DFT results

tetragonal Sc₅CN₄ (space group I4/m), (110) surface, 10.1 Å film by HISS => computed band gap 0.0 eV
rhombohedral BSe (space group R3m), two-dimensional structure, 1 layer by rev-vdW-DF2 => computed band gap 2.7 eV
monoclinic SnPb₅S₃Te₃ (space group Cm) by M11 => computed band gap 5.5 eV
Ba4H4Se4I3Br (space group Cm) by PBEsol => computed band gap 3.0 eV
tetragonal Ti₂Sn (space group I4/mmm), (001) surface, 13.5 Å film by r²SCAN+SOC => computed band gap 0.0 eV
tetragonal YSc₂ZrSb₂ (space group I4mm) by HSE06 => computed band gap 0.0 eV
monoclinic PbCdSn₂S₄ (space group Pm) by r²SCAN+rVV10 => computed band gap 0.2 eV
orthorhombic Ba₃CaMg (space group Cmcm), (010) surface, 12.1 Å film by HSE06 => computed band gap 0.0 eV
orthorhombic TaNb₃C₂ (space group Pmn2₁) by r2SCAN => computed band gap 0.0 eV
tetragonal WMo₂Cr (space group P4/mmm), (110) surface, 8.7 Å film by WC => computed band gap 0.0 eV
Ca₄ZrPd₅, (110) surface slab, about 10 Å thick ({110} on the underlying cubic axes), with Cd for the outermost Ca by SG4 => computed band gap 0.0 eV
rhombohedral CaLaAsSe (space group R3m), (11-20) surface, 8.6 Å film by r2SCAN => computed band gap 1.2 eV
monoclinic Co₃Ge₄ (space group C2/m) by HSE06 => computed band gap 0.0 eV
CrB-type SrGe, (001) surface, 6.2 Å film by HSE06 => computed band gap 0.0 eV
orthorhombic Na₄Ag₂SbBi (space group Amm2) by r2SCAN => computed band gap 0.8 eV
tetragonal CdZnSn₂As₄ (space group I-4) by HSE06 => computed band gap 0.5 eV
tetragonal CrCoNi₂S₄ (space group P-42m) by r2SCAN (remark: doubtful) => computed band gap 0.0 eV
hexagonal GdPdTl (space group P-62m) by HISS => computed band gap 0.0 eV
orthorhombic In₂SnMoO₈ (space group Cmmm), (100) surface, 10.0 Å film by PBEsol => computed band gap 0.0 eV
monoclinic Cu₂HgPbS₃Se (space group Cm) by LDA => computed band gap 0.0 eV
monoclinic Sr₂SnS₃ (space group C2/c) by B3PW91 => computed band gap 3.0 eV
Pd₂AuBi, (110) surface slab, about 9 Å thick by HSE06 => computed band gap 0.0 eV
PtPdTe2Se2 (space group P21/c), (010) surface, 6.5 Å film by sX-LDA => computed band gap 0.2 eV
monoclinic Ca₂NiWO₆ (space group P2₁/c), (010) surface, 11.0 Å film by HSE06 => computed band gap 3.3 eV
Se (space group Cmcm), (110) surface, 8.7 Å film by PBEsol+D3(BJ) => computed band gap 0.0 eV [expt.: bulk Se (grey selenium): band gap 1.8 eV (300 K)]
Cs2UO4 (space group I4/mmm), (100) surface, 4.4 Å film by PBEsol => computed band gap 1.9 eV
monoclinic Pd₄Cd₄Bi (space group C2/m) by HSE06 => computed band gap 0.0 eV
rhombohedral BaPd₂Au (space group R-3m), (11-20) surface, 6.9 Å film by r2SCAN => computed band gap 0.0 eV
orthorhombic CsOsNO₃ (space group Pnma), (010) surface, 7.3 Å film by HISS+SOC => computed band gap 5.1 eV
monoclinic Sr₂ZnPBi (space group P2₁/m), (010) surface, 8.9 Å film by r²SCAN+SOC => computed band gap 1.0 eV
rhombohedral Cu₃VSSe₃ (space group R3m) by HSE06 => computed band gap 1.8 eV
tetragonal K₂CdGeSe₄ (space group I-4), (100) surface, 7.5 Å film by HISS => computed band gap 2.7 eV